* Mn3FeNi2 in P4/mmm, (110) surface, 6.0 Å film: HISS net magnetic moment μ 2.83 μ_B/atom